Simulation summary

r2SCAN meta-GGA predicts that SrPd2Al (space group P63/mmc) has a states at the Fermi level of 0.42 per eV per atom.
r2SCAN meta-GGA predicts that Ca₂Pt₄InAl₃ (space group P4̄m2, no. 115) has a states at the Fermi level of 0.42 per eV per atom.
r2SCAN meta-GGA gives MgNiSn₂ (space group Cmmm, no. 65) a states at the Fermi level of 0.32 per eV per atom.
r2SCAN meta-GGA predicts that Y₂VNi₉ (space group P4/mmm, no. 123) has a states at the Fermi level of 0.32 per eV per atom.
r2SCAN meta-GGA predicts that CuRhVS₄ (space group Imma, no. 74) has a states at the Fermi level of 0.42 per eV per atom.
r2SCAN meta-GGA gives Mg₄Pt₂In₃ (space group C2/m, no. 12) a states at the Fermi level of 0.25 per eV per atom.
r2SCAN meta-GGA predicts that Pd6PtZn2 (space group P42/mnm) has a states at the Fermi level of 0.88 per eV per atom.
r2SCAN meta-GGA gives ThRu₂GeSi (space group I4mm, no. 107) a states at the Fermi level of 0.45 per eV per atom.